{"formula": "an N vacancy near the interface of Al2O3 on Al0.25Ga0.75N(0001)", "case": "1.5 Å into the Al0.25Ga0.75N from interface 1, the Ga face, (0001), of Al0.25Ga0.75N against Al2O3, at a site bonded to 1 Al + 3 Ga", "xc": "hybrid DFT (HSE06)", "remark": "one site in one model; this method missed its lab check", "A_iso(69Ga) of the atom with the highest spin population, q = 0 [MHz]": 2493.6}